DFT results

Experiment gives bulk Mo (Im-3m) a band gap of 0 eV (a metal, no gap).
Q: What does BLYP give for Mo(1 1 1) surface (5.4-Å-thick slab)?
A: The calculated bandgap energy is 0.00 eV.